Simulation summary

## amorphous InGaZnO4 of low density (5.53 g/cm³), In atom (neighbours O at 2.06, 2.07, 2.13, 2.20 and 2.40 Å; nearest metal Ga at 3.14 Å; 5.38 Å from the defect) at an O vacancy holding one H (charge 0; as H on metal; the missing O was bonded to 1 In, 1 Ga and 2 Zn; nearest metals Ga at 1.9 Å, Zn at 2.0 Å, In at 2.2 Å, Zn at 2.7 Å and Ga at 3.5 Å)
LAK on r²SCAN geometries results
remark: not checked against measurements; a learned potential made the glass; it may ionize in a larger cell; the isotropic part lacks core polarization; this form is never the stable one in HSE06
isotropic hyperfine constant A_iso of ¹¹⁵In: 137 MHz
smallest-magnitude principal value of the ¹¹⁵In hyperfine tensor: 136 MHz
middle eigenvalue of the In-115 hyperfine matrix (ordered by magnitude): 136 MHz
largest-magnitude eigenvalue of the In-115 hyperfine matrix: 141 MHz